Computed values

With r²SCAN+rVV10, we obtain for neutral v_Ca (next to 6 Ag and 12 Zn) in orthorhombic Ag₅Ca₂Zn₅ [Pmmm, #47] (24-atom cell) a near-Fermi-level density of states (DOS, window half-width ≈ 0.4 eV) of 0.403 states/eV per atom.
Calculations on the (110) surface of InGaAs2 [I-42d] (10.4 Å film) with HSEsol (remark: doubtful: it includes the strain energy of another functional's geometry) yield a surface energy of 0.68 J m-2.